monoclinic HfO2, Zr atom occupying a Hf lattice site complexed with a Ta atom occupying a Hf lattice site; HSE06; binding energy (positive if they attract) (Ta_Hf(+1) + Zr_Hf(0) → Ta_Hf–Zr_Hf(+1)): 0.01 eV; binding energy (positive if they attract) (Ta_Hf(0) + Zr_Hf(0) → Ta_Hf–Zr_Hf(0)): 0.01 eV; binding energy (positive if they attract) (Ta_Hf(-1) + Zr_Hf(0) → Ta_Hf–Zr_Hf(-1)): 0.04 eV